First-principles data

formula; symmetry; case; theory; remark; result
MgCdSeTe; R3m; -; r²SCAN; -; "lattice parameter a 4.426 angstrom; cell parameter along the c axis 21.75 angstrom; calculated density 4.634 g/cm³; average distance from each atom to its closest neighbor 2.684 angstrom; d_min(Mg–first shell) 2.642 angstrom; longest Mg–neighbour distance in the first coordination sphere 2.803 angstrom"
HfZr2SiO8; I-42m; at 15 GPa; GGA-PBEsol; -; calculated minimum vertical band gap 4.563 eV
francium silver copper selenide FrAgCu2Se2; C2/m; +2% isotropic strain within the (010) plane; r²SCAN+D3(BJ); without LO-TO splitting; top zone-centre optical mode 332 cm^-1
La4NAsSb2; P2/m; -; r²SCAN; -; electronic density of states near the Fermi level (within about 0.2 eV) 0.130 states/eV per atom
monoclinic strontium carbide; -; -; GGA-PBEsol; -; Debye temperature from elastic constants 260.8 K
Pb4SSe2Te; R3m; at 6 GPa; r²SCAN+SOC; -; mean atomic volume 27.0 Å³/atom
MnGa; P213; -; DFT-LDA; -; "electronic density of states near the Fermi level (within about 0.2 eV) 0.877 states/eV per atom; near-EF spin polarization -51.42 %; maximum site-projected spin moment 3.109 μB"
titanium tantalum niobium carbide TiTa3Nb2C6; P3m1; -; GGA-PBEsol; -; "electronic density of states near the Fermi level (within about 0.4 eV) 0.322 states/eV per atom; modulus of rigidity (Hill average) 222.2 GPa; VRH-averaged elastic modulus E 541.9 GPa; stiffness matrix element C11 606.1 GPa; stiffness matrix element C12 164.5 GPa; stiffness matrix element C13 196.8 GPa"
Pb4SnS4Se; R-3m; -; GGA-PBEsol; -; mean atomic volume 25.8 Å³/atom
intermetallic BaMgAg; P4/nmm; -; HSE; doubtful: the average over energy may be far from the value at the Fermi level itself, and can even change the other way; electronic density of states near the Fermi level (within about 0.2 eV) 0.763 states/eV per atom
Cu2ZnSnSe4; I-42m; -1.6% uniaxial strain along [110]; PET-OMAD-S (machine-learned potential); -; "energy relative to the unstrained structure 1.213 meV/atom; axial stress under uniaxial loading (tensile positive) -1.084 GPa"
silver titanium telluride Ag4TiTe4; I-42m; -; PET-OMat-S (machine-learned potential); -; mean atomic volume 30.1 Å³/atom
lanthanum nickel borocarbide; I4/mmm; -; r²SCAN; without LO-TO splitting; top zone-centre optical mode 1256 cm^-1
yttrium niobium nitride YNbN2; P6_3/mmc; under biaxial strain of +4.5% in the (0001) plane, other dimensions fixed; PET-OMAD-S (machine-learned potential); without LO-TO splitting; top zone-centre optical mode 586 cm^-1
calcium lead telluride Ca4PbTe5; I4/mmm; +3.6% shear, axes [100] and [001]; HSE; -; calculated band-gap energy 1.71 eV
BaSrSeSO8; P3m1; +1% biaxial strain in the (10-10) plane, other dimensions held; r²SCAN; -; "lowest q = 0 optical phonon frequency ν_opt (minus sign if imaginary) -48.79 cm^-1; relative permittivity εr (electronic contribution, averaged over directions) 2.415; polarization-averaged long-wavelength refractive index 1.554"
gold aluminum gallium selenide Au3AlGa2Se6; C2/m; -; HSEsol; -; calculated band-gap energy 1.06 eV
intermetallic YAgIn5; P4/mmm; -; r²SCAN; -; "calculated density 7.443 g/cm³; average distance from each atom to its closest neighbor 2.969 angstrom; lattice parameter a 4.814 angstrom; cell parameter along the c axis 7.423 angstrom; average Ag-site bond length (8 nearest neighbors) 2.862 angstrom"
intermetallic CaMgGa3; I-4m2; -; GGA-PBEsol; -; "stiffness matrix element C33 122.1 GPa; stiffness matrix element C44 41.86 GPa; Poisson's ratio (Hill) 0.213; isotropic aggregate VP 4.839 km s⁻¹; aggregate shear-wave velocity VS 2.921 km s⁻¹; Debye temperature from elastic constants 352.2 K"
Ta3Nb2CN4; P-6m2; -; HSE; -; calculated band-gap energy 0.00 eV
InGaSb2; P-4m2; +5.4% shear strain between [110] and [001]; DFT-LDA; -; "energy relative to the unstrained structure 8.876 meV/atom; shear stress 1.722 GPa"
Mn4Al4Si3Ge; I4mm; -; DFT-LDA; -; net spin moment 0.59 μB/atom
tin(IV) bromide; P-43m; at the lattice parameters of SnCl4; DD-r²SCANH; -; calculated band-gap energy 4.17 eV
SrVP2O8; C2/m; -; r²SCAN; without LO-TO splitting; top zone-centre optical mode 1184 cm^-1